Calculations on the Hg_Sn defect in rutile SnO2 (charge +1, spin 1/2, about C2h symmetry, nucleus: Sn with 6 O at 2.04 to 2.13 Å, 3.88 Å from the atom with the most spin, mean of 2 alike) with HSE06 (remark: the isotropic part lacks core polarization) yield a smallest-magnitude principal value of the ¹¹⁹Sn hyperfine tensor of 26.4 MHz, an intermediate-magnitude principal value of the ¹¹⁹Sn hyperfine tensor of 28.0 MHz and a largest-magnitude principal value of the ¹¹⁹Sn hyperfine tensor of 28.6 MHz.